- Sc<sub>2</sub>Ni (C2/m): r²SCAN Sc 3d contribution to N(E<sub>F</sub>) in states per eV per Sc atom 0.75, Ni 3d contribution to N(E<sub>F</sub>) in states per eV per Ni atom 0.26
- HfTi6Bi (Amm2): r²SCAN Hf 5d contribution to N(E<sub>F</sub>) in states per eV per Hf atom 0.65, Ti 3d contribution to N(E<sub>F</sub>) in states per eV per Ti atom 1.10, Bi 6s contribution to N(E<sub>F</sub>) in states per eV per Bi atom 0.013, Bi 6p contribution to N(E<sub>F</sub>) in states per eV per Bi atom 0.15